Calculated properties

wurtzite ZnO [P6<sub>3</sub>mc], ruthenium replacing zinc, most stable geometry for each charge state by DD-r2SCAN (remark: not checked against measurements) => ε(+/0) − E<sub>v</sub> 2.67 eV, ∂(ε(+1/0) − E<sub>VBM</sub>)/∂P -9 meV/GPa, d[E<sub>C</sub> − ε(+1/0)]/dP 25 meV/GPa
B1 MgO, nickel replacing magnesium by G0W0 from r2SCAN + r2SCAN relaxation energies (remark: less sure for a partly filled d or f shell; the host's gap may be too narrow; not converged with the cell's size; not checked against measurements) => ε(2+/+) − E<sub>v</sub> 1.64 eV